Computed values

## HCOOH(a) → HCO(a) + OH(a) on the ruthenium (101̄1) surface
harmonic transition-state theory on rev-vdW-DF2 results
remark: this method missed its lab check on barriers
log10 of the forward rate constant in s⁻¹ at 200 °C: 11.3
log10 of the forward rate constant in s⁻¹ at 300 °C: 11.7
log10 of the forward rate constant in s⁻¹ at 400 °C: 12.0
log10 of the backward rate constant in site⁻¹ s⁻¹ at 300 °C and unit coverages: 0.8
base-10 logarithm of the reactive sticking coefficient at 300 °C: 0.0

## reaction Al(CH3)3Cl* + TiCpCl2* → Ti(CH3)CpCl2* + Al(CH3)2Cl* on Al-terminated Al3Ti(110)
harmonic transition-state theory on rev-vdW-DF2 results
remark: this method missed its lab check on barriers; only an estimate, as no saddle converged
lg(kf/s⁻¹) at 200 °C, site-normalised, unit coverages: -2.1
lg(kf/s⁻¹) at 300 °C, site-normalised, unit coverages: 0.8
lg(kf/s⁻¹) at 400 °C, site-normalised, unit coverages: 2.8

## surface reaction cyclo[CCCH₂CHCCHCHCH₂](ads) → cyclo[CCCH₂CHCCCHCH₂](ads) + H(ads) on Rh(211)
harmonic transition-state theory on optB88-vdW//rev-vdW-DF2 results
remark: the same calculation in rev-vdW-DF2 missed its lab check on barriers
log10 of the forward rate constant in s⁻¹ at 200 °C: 10.5
log10 of the forward rate constant in s⁻¹ at 300 °C: 11.0
log10 of the forward rate constant in s⁻¹ at 400 °C: 11.3
log10 of the backward rate constant in site⁻¹ s⁻¹ at 300 °C and unit coverages: 7.5

## Ir(CO)(a) → Ir(a) + CO(a) on the (211) face of iridium
harmonic transition-state theory on RPBE//rev-vdW-DF2 results
log10 of the forward rate constant in s⁻¹ at 200 °C: 7.1
log10 of the forward rate constant in s⁻¹ at 300 °C: 8.1
log10 of the forward rate constant in s⁻¹ at 400 °C: 8.8
log10 of the backward rate constant in site⁻¹ s⁻¹ at 300 °C and unit coverages: 8.1

## reaction Mo(CH2CHCH2)Cp(CO)2* + H* → MoCp(CO)2* + CH3CHCH2* on Mo(110) precovered with 11.4 H per nm², 1.75 nm² surface supercell
harmonic transition-state theory on r2SCAN+rVV10//rev-vdW-DF2 results
remark: the same calculation in rev-vdW-DF2 missed its lab check on clean surfaces' barriers; an adsorbed state may be short-lived; the path may rise further; only an estimate, as no saddle converged; may be too fast, as any rise to the separated fragments isn't counted
lg(kf/s⁻¹) at 200 °C, site-normalised, unit coverages: -12.1
lg(kf/s⁻¹) at 300 °C, site-normalised, unit coverages: -7.4
lg(kf/s⁻¹) at 400 °C, site-normalised, unit coverages: -4.1

## MoOI₄* → MoOI₃* + I* on the Si-terminated (101̄1) surface of hexagonal MoSi₂
harmonic transition-state theory on RPBE//rev-vdW-DF2 results
remark: the saddle has no imaginary mode on a rigid slab; the saddle is mainly another motion than the bond's breaking; further bonds break past the saddle
log10 of the forward rate constant in s⁻¹ at 200 °C: 10.7
log10 of the forward rate constant in s⁻¹ at 300 °C: 11.0
log10 of the forward rate constant in s⁻¹ at 400 °C: 11.3
base-10 logarithm of the reactive sticking coefficient at 300 °C: 0.0

## the reaction CH3C(N)NC(CH2)CHO* + O* → CH3C(N)NC(CH2)CO* + OH* on Cu(111)
harmonic transition-state theory on RPBE//rev-vdW-DF2 results
lg(kf/s⁻¹) at 200 °C, site-normalised, unit coverages: 5.1
lg(kf/s⁻¹) at 300 °C, site-normalised, unit coverages: 6.6
lg(kf/s⁻¹) at 400 °C, site-normalised, unit coverages: 7.6
log10 of the backward rate constant in site⁻¹ s⁻¹ at 300 °C and unit coverages: 4.8

## the reaction CH3CH* → CH3* + CH* on Si-terminated MnP-type RhSi(011) (axes b < a < c)
harmonic transition-state theory on r2SCAN+rVV10//rev-vdW-DF2 results
remark: the same calculation in rev-vdW-DF2 missed its lab check on barriers
log10 of the forward rate constant in s⁻¹ at 200 °C: -7.8
log10 of the forward rate constant in s⁻¹ at 300 °C: -4.1
log10 of the forward rate constant in s⁻¹ at 400 °C: -1.5
log10 of the backward rate constant in site⁻¹ s⁻¹ at 300 °C and unit coverages: -3.5

## the reaction Ti(N(CH3)2)Cl2* → TiCl2* + N(CH3)2* on Al-terminated γ-TiAl(110)
harmonic transition-state theory on optB88-vdW//rev-vdW-DF2 results
remark: the same calculation in rev-vdW-DF2 missed its lab check on barriers
log10 of the forward rate constant in s⁻¹ at 200 °C: 3.2
log10 of the forward rate constant in s⁻¹ at 300 °C: 4.9
log10 of the forward rate constant in s⁻¹ at 400 °C: 6.1
log10 of the backward rate constant in site⁻¹ s⁻¹ at 300 °C and unit coverages: 7.7

## decomposition of surface-bound CH₂OH to CH₂* and OH* on Ru/Si-terminated CsCl-type RuSi (110)
harmonic transition-state theory on rev-vdW-DF2 results
remark: this method missed its lab check on barriers
log10 of the forward rate constant in s⁻¹ at 200 °C: 9.6
log10 of the forward rate constant in s⁻¹ at 300 °C: 10.2
log10 of the forward rate constant in s⁻¹ at 400 °C: 10.6
log10 of the backward rate constant in site⁻¹ s⁻¹ at 300 °C and unit coverages: 4.8

## the reaction CH2NH* → CH2* + NH* on Al/Ir-terminated IrAl(110)
harmonic transition-state theory on r2SCAN+rVV10//rev-vdW-DF2 results
remark: the same calculation in rev-vdW-DF2 missed its lab check on barriers
log10 of the forward rate constant in s⁻¹ at 200 °C: 3.8
log10 of the forward rate constant in s⁻¹ at 300 °C: 5.5
log10 of the forward rate constant in s⁻¹ at 400 °C: 6.7
log10 of the backward rate constant in site⁻¹ s⁻¹ at 300 °C and unit coverages: 4.7
base-10 logarithm of the reactive sticking coefficient at 300 °C: 0.0

## reaction AlH2(Cp)* → AlH2* + (Cp)* on Al/Rh-terminated RhAl(110)
harmonic transition-state theory on rev-vdW-DF2 results
remark: this method missed its lab check on barriers
log10 of the forward rate constant in s⁻¹ at 200 °C: 9.9
log10 of the forward rate constant in s⁻¹ at 300 °C: 10.6
log10 of the forward rate constant in s⁻¹ at 400 °C: 11.0
log10 of the backward rate constant in site⁻¹ s⁻¹ at 300 °C and unit coverages: 10.3
base-10 logarithm of the reactive sticking coefficient at 300 °C: 0.0